compound; symmetry; functional; energy of formation [eV/atom]
orthorhombic copper niobate; -; r²SCAN+U; -2.51
VFeCo4Ga2; #123; r2SCAN; -0.28